We ran r2SCAN on the (10-10) facet of ZnNi3YB (P6/mmm, No. 191) (spin polarization neglected) and found that its E_surf is 1.95 J/m².